Crystal	Space group	Functional	Result
In2Ga5N5Sb2	R3m	GGA-PBEsol	density of states within about 0.4 eV of the Fermi energy 0.179 states/eV per atom
Mg4Ba2Si3GeO14	Pm, no. 6	HSE	calculated band-gap energy 5.81 eV